In the lab, unstrained VO2 (low-temperature phase, P21/c) shows a highest zone-centre phonon of 710 cm⁻¹ (infrared-active, E perpendicular to a_m, infrared spectroscopy). rutile VO2 (space group P42/mnm, No. 136) (biaxially strained by +1.5% in the (110) plane, cell otherwise fixed) was studied in HSE06 hybrid DFT (remark: doubtful: the result may have an error that comes from the set-up or the analysis; without LO-TO splitting), where its highest zone-center phonon equals 766 cm⁻¹.